Simulation summary

Crystal & System & Method & Remark & Result \\
\hline
nitrogen substituting for oxygen in amorphous indium gallium zinc oxide (In:Ga:Zn = 1:1:2) & for EF at the conduction band minimum and ½N2 and ½O2 reservoirs, at the oxygen site formerly bound to zinc at 1.92 and 1.95 Å and indium at 2.11 Å & HISS & a learned potential made the glass; not checked against measurements, and a related check on crystals missed; a single hole may be bound too weakly; one site in one model & energy required to form the defect in charge state 0 4.72 eV \\
substitutional Cl on the O site in amorphous In-Zn-O (In:Zn = 2:1) & fourfold oxygen site, In–O bonds of 2.07, 2.15, 2.23 and 2.52 Å before substitution, εF at the CBM, ½Cl2 and ½O2 as references & DD-PBE0 & a learned potential made the glass; not checked against measurements; one site in one model; includes a lasting rearrangement of the glass & energy required to form the defect in charge state +1 1.23 eV \\
Al(C2H5)(EtCp) adsorbed on Al-terminated RuAl(100) & - & rev-vdW-DF2 & this method missed its lab check & E_form (ref. Al(s), CH4(g), H2(g)) 7.22 eV \\
adsorbed CH3CH2CH2CH2 on Ru(0001) & - & rev-vdW-DF2 & this method missed its lab check & energy of formation from CH4(g) and H2(g) 1.80 eV \\